transition-state theory on ωB97M-V//r2SCAN+rVV10 with a CCSD(T) cluster correction run on H-covered Si(001)-2×1, reaction H* + H* → H2(g) (recombinative desorption) at the two atoms of one dimer (Si-H and Ge-H), 2.36 nm² cell (remark: r2SCAN+rVV10 missed its lab check on barriers; a higher saddle may lie on the way; other bonds change too; the surface rearranged as it relaxed) finished: lg(k/s⁻¹) at 400 °C = -5.1, lg(k/s⁻¹) at 600 °C = -0.8, lg(k/s⁻¹) at 800 °C = 1.9, lg(k/s⁻¹) at 1000 °C = 3.7
detailed balance with unit sticking on RPBE//rev-vdW-DF2 run on C2H4 adsorbed on the Mo (110) facet (remark: the same calculation in rev-vdW-DF2 missed its lab check on binding energies) finished: log10(kd/s⁻¹) for desorption at 200 °C = 6.8, log10(kd/s⁻¹) for desorption at 300 °C = 8.5, log10(kd/s⁻¹) for desorption at 400 °C = 9.7
RPBE//rev-vdW-DF2 run on reaction Mo((CH3)3CN)2(N(CH3)2)2* → Mo((CH3)3CN)2(CH3NCH2)(N(CH3)2)* + H* on Si-terminated hexagonal MoSi2(10-11) (remark: further bonds break past the saddle; the reactant is unbound in this method, so this means little) finished: energy barrier for the surface reaction from the adsorbed initial state = 1.32 eV
r2SCAN on r2SCAN+rVV10 geometries run on cubic HfO2 (111) slab model (space group P-43m, 5 cation layers, no substrate), in-plane lattice relaxed, with areas as cut, bare, held to its symmetry (remark: not checked against measurements; keeps its phase only while its symmetry is held) finished: specific surface energy (mean of both faces) = 1.08 J/m2, energy with respect to the bulk monoclinic (P21/c) phase = 477.2 meV per cation, abs(E_vac(top face) − E_vac(bottom face)) = 0.59 eV
rev-vdW-DF2 run on sublimation of 2 ZnCl2(s) to Zn2Cl4(g), framework structure, space group I-42d, 2 formula units per primitive cell (remark: this method missed its lab check on differences between like compounds; this functional's sublimation energies depend on the pseudopotentials) finished: sublimation energy excluding zero-point and thermal contributions = 190.2 kJ mol⁻¹, subl. enthalpy (298 K) = 185.3 kJ mol⁻¹
LAK on r2SCAN geometries run on amorphous In-Ga-Zn oxide (In:Ga:Zn = 5:1:6), H atom (neighbours In at 1.89 Å (which has 5 O), In at 2.00 Å (5 O), In at 2.18 Å (5 O); nearest O at 2.51 and 2.53 Å) at interstitial H (charge -1; as H on metal; nearest metals In at 1.9 Å, In at 2.0 Å, In at 2.2 Å, Zn at 2.9 Å and In at 3.5 Å) (remark: such values missed their lab check, which had only other elements; a learned potential made the glass; usually not the lowest form at this charge; includes a lasting rearrangement of the glass) finished: ²H NMR quadrupolar coupling parameter C_Q = 0.050 MHz, electric field gradient asymmetry parameter = 0.66
B2GP-PLYP-D3(BJ)//ωB97X-D3(BJ) run on gas-phase dissociative electron attachment e⁻ + TMDSO → (CH3)2SiHOSi(CH3)2 + H⁻, parent molecule: 1,1,3,3-tetramethyldisiloxane (remark: not checked against measurements) finished: 0 K thermochemical threshold energy = 3.42 eV
r2SCAN-D4/SMD//B3LYP-D4 with no outer waters and a literature proton hydration energy run on deprotonation of [W(OH)4(H2O)2] to [W(OH)5(H2O)]⁻ and H⁺ in aqueous solution (remark: the same calculation in ωB97M-V/SMD missed its lab check; the method's mean absolute error on like measurements is 4.0 log units) finished: dissociation constant (pKa, 25 °C) = 9.9